First-principles data

orthorhombic Ag1 Ge1 Si2 Sr2 [Fmmm]; r²SCAN; colour CIELAB (L*) 71; colour CIELAB (a*) -2; colour CIELAB (b*) -4; colour CIELAB (C*) 4
HfZrZn [I4mm]; r²SCAN; colour CIELAB (L*) 79; colour CIELAB (a*) 1; colour CIELAB (b*) 1; colour CIELAB (C*) 1
EuFe2Si2 [I4/mmm]; r²SCAN; colour CIELAB (L*) 75; colour CIELAB (a*) 0.00; colour CIELAB (b*) 5; colour CIELAB (C*) 5
cubic Sr1 Tl3 [Pm-3m]; r²SCAN; colour CIELAB (L*) 94; colour CIELAB (a*) 0.00; colour CIELAB (b*) 5; colour CIELAB (C*) 5
La2Pd8P [Amm2]; r²SCAN; colour CIELAB (L*) 81; colour CIELAB (a*) 0.00; colour CIELAB (b*) 4; colour CIELAB (C*) 4
orthorhombic Al3 Pd1 Sr1 [Cmcm]; r²SCAN; colour CIELAB (L*) 80; colour CIELAB (a*) 2; colour CIELAB (b*) 7; colour CIELAB (C*) 8
Pd6AuBi [Fm-3m]; r²SCAN; colour CIELAB (L*) 81; colour CIELAB (a*) 3; colour CIELAB (b*) 2; colour CIELAB (C*) 3
monoclinic Ga1 Ni1 Y2 [P2<sub>1</sub>/m]; r²SCAN; colour CIELAB (L*) 77; colour CIELAB (a*) -1; colour CIELAB (b*) 3; colour CIELAB (C*) 3